Calculated properties

DFT-PBEsol run on ordered SrSe0.8Te0.2(100) surface (space group I4/m), slab thickness = 9.9 Å finished: conduction band minimum below the vacuum level = 2.43 eV
optB86b-vdW run on MgGa2Te4(101) surface (space group I-42m), slab thickness = 21.4 Å finished: conduction band minimum below the vacuum level = 4.59 eV
TASK run on BaMnPtO6(11-20) surface (space group P312), slab thickness = 5.1 Å finished: conduction band minimum below the vacuum level = 5.72 eV
vdW-DF3-opt2 run on Sb6SeTe8, two-dimensional (2D) nanosheet finished: conduction band minimum below the vacuum level = 4.62 eV
HSE12s run on Bi3SbSe6(010) surface (space group P21/m), slab thickness = 4.1 Å finished: conduction band minimum below the vacuum level = 3.64 eV
DFT-PBEsol run on CaAg2GeF8(010) surface (space group Cmmm), slab thickness = 7.6 Å finished: conduction band minimum below the vacuum level = 4.44 eV
r²SCAN+D3(BJ) run on ordered Mg0.25Zn0.75O(010) surface (space group P21/m), slab thickness = 6.0 Å finished: conduction band minimum below the vacuum level = 4.15 eV
HISS run on BaCoO3 (space group Cmcm), (010) surface, 9.6 Å film finished: conduction band minimum below the vacuum level = 2.49 eV
DFT-r2SCAN run on ordered CdS0.8Te0.2(100) surface (space group I-4m2), slab thickness = 8.5 Å finished: conduction band minimum below the vacuum level = 4.11 eV
r²SCAN+rVV10 run on cobaltite (cobalt arsenide sulfide), (010) face, slab thickness = 16.5 Å finished: conduction band minimum below the vacuum level = 4.80 eV
HISS run on Te2As2S (space group P-1), two-dimensional (2D) nanosheet, 1L finished: conduction band minimum below the vacuum level = 4.79 eV
DFT-HSE06 run on Cs2NiBr5(100) surface (space group I4mm), slab thickness = 11.3 Å finished: conduction band minimum below the vacuum level = 5.82 eV
BLYP run on α-caesium perrhenate(001) surface, slab thickness = 14.7 Å finished: conduction band minimum below the vacuum level = 3.00 eV
DFT-HSE06 run on PbCuF4 (space group C2/m), (010) surface, 5.7 Å film (remark: doubtful: the cells may differ in a second way, such as a distortion that only some of them made, so their differences needn't come from the stated change) finished: conduction band minimum below the vacuum level = 4.28 eV
r²SCAN+rVV10 run on SrMgH4(010) surface (space group Cmc21), slab thickness = 6.6 Å finished: conduction band minimum below the vacuum level = 2.04 eV
DFT-r2SCAN run on Zr2TiGeO8(010) surface (space group Cmmm), slab thickness = 10.0 Å finished: conduction band minimum below the vacuum level = 5.77 eV
DFT (LDA) run on Pb2ZnO2Cl2 (space group C2/m), sheet, 1 layer finished: conduction band minimum below the vacuum level = 2.93 eV
DFT-HSE06 run on strontium nickelate(001) surface (space group Pnma), slab thickness = 5.3 Å finished: conduction band minimum below the vacuum level = 5.05 eV
DFT-r2SCAN run on Cs2GeI4(100) surface (space group I4/mmm), slab thickness = 11.6 Å finished: conduction band minimum below the vacuum level = 3.62 eV
N12-SX run on WMoSSe3, sheet (remark: doubtful) finished: conduction band minimum below the vacuum level = 3.52 eV
DFT-r2SCAN run on LaLu2AlO6 (space group Pmn21), (010) surface, 11.1 Å film finished: conduction band minimum below the vacuum level = 1.46 eV
r²SCAN+D4 run on SbS2, S-site Bi (Bi_S) (next to 1 Sb) in a sheet, 1 out of 20 (remark: doubtful) finished: conduction band minimum below the vacuum level = 4.48 eV
DFT-HSE06 run on ordered Rb0.5Li0.5Cl(100) surface (space group P4/nmm), slab thickness = 11.8 Å finished: conduction band minimum below the vacuum level = 1.23 eV
rVV10 run on scandium thiophosphate (space group P-1), two-dimensional (2D) nanosheet, 1L finished: conduction band minimum below the vacuum level = 4.78 eV
LAK run on lithium aluminum diselenide(110) surface (space group I-42d), slab thickness = 4.1 Å finished: conduction band minimum below the vacuum level = 2.78 eV
DFT-r2SCAN run on CsZnI3 (space group C2/m), (110) surface, 8.2 Å film finished: conduction band minimum below the vacuum level = 2.12 eV
DFT-PBEsol run on Cs2RbFeF6(110) surface (space group Fm-3m), slab thickness = 6.5 Å finished: conduction band minimum below the vacuum level = 3.36 eV
DFT-r2SCAN run on ordered Sn0.25Ge0.75(110) surface (space group Pmm2), 10.6 Å layer with hydrogen surface passivation finished: conduction band minimum below the vacuum level = 3.58 eV
DFT-PBEsol run on titanium orthosilicate, (010) surface slab, ~9 Å thick, indexed on the ordered crystal's axes, outermost O replaced by S finished: conduction band minimum below the vacuum level = 5.86 eV
TASK run on magnesium difluoride, (110) surface slab, t ≈ 10 Å, outermost F atoms replaced with Br finished: conduction band minimum below the vacuum level = 1.13 eV
r²SCAN+rVV10 run on BaFeO6I(11-20) surface (space group P312), slab thickness = 7.9 Å (remark: not the ground state) finished: conduction band minimum below the vacuum level = 5.60 eV
DFT-r2SCAN run on tetragonal yttrium oxide chloride(100) surface (space group P4/nmm), slab thickness = 5.8 Å finished: conduction band minimum below the vacuum level = 1.84 eV